- pristine W(110), surface W atom (bonded to 10 W, and to F of the adsorbate; 0.2 Å above the adsorbate-free surface's top heavy atom; one of 2 alike) beside reacted SF6 (split into FS (on W) and 5 × F (on W)), coverage 0.88 × 10¹⁴ cm⁻²: r2SCAN on r2SCAN+rVV10 geometries (remark: other products may be lower) W Bader charge (ground state) 0.55 e, Q_Bader of W (final state, incl. core-hole charge) 0.00 e, highest minus lowest initial-state W 4f7/2 core-level shift (CLS) among like atoms 0.11 eV